1. TiNb3WC5 in R3m, rhombohedral: r2SCAN meta-GGA density of electronic states g(E) within roughly 0.2 eV on either side of the Fermi level 0.335 states/eV per atom
2. MnPtFe6 in P4/mmm, tetragonal: GGA-PBEsol (remark: doubtful) density of electronic states g(E) within roughly 0.2 eV on either side of the Fermi level 1.169 states/eV per atom, spin polarisation in the vicinity of the Fermi level -8.17 %, largest atomic spin magnetic moment 2.176 μ_B
3. TiMoN2 in P6_3/mmc, hexagonal, +2% (0001) biaxial strain, out-of-plane dimension fixed: r2SCAN meta-GGA density of electronic states g(E) within roughly 0.2 eV on either side of the Fermi level 0.610 states/eV per atom
4. ordered W0.5Mo0.5N in Pmc2_1, orthorhombic, (100)-plane biaxial strain: +3%: optB86b-vdW density of electronic states g(E) within roughly 0.2 eV on either side of the Fermi level 0.519 states/eV per atom, strain energy 39.59 meV per atom, mean in-plane stress (negative in compression) 20.12 GPa
5. NdRuO3 in Pm-3m, cubic, cell parameters taken from NdCoO3: GGA-PBE density of electronic states g(E) within roughly 0.2 eV on either side of the Fermi level 1.566 states/eV per atom, spin polarisation in the vicinity of the Fermi level 69.35 %, largest atomic spin magnetic moment 3.119 μ_B
6. LaCrAsS in P4/nmm, tetragonal: GGA-PBEsol density of electronic states g(E) within roughly 0.2 eV on either side of the Fermi level 0.234 states/eV per atom, largest atomic spin magnetic moment 2.821 μ_B
7. TiTaNb2N4 in P3m1, trigonal, +3% (0001) biaxial strain, out-of-plane dimension fixed: r2SCAN meta-GGA density of electronic states g(E) within roughly 0.2 eV on either side of the Fermi level 0.318 states/eV per atom, strain energy 44.50 meV per atom, mean in-plane stress (negative in compression) 21.37 GPa
8. Sr2TiMoO6 in P4/mmm: r2SCAN meta-GGA density of electronic states g(E) within roughly 0.2 eV on either side of the Fermi level 0.236 states/eV per atom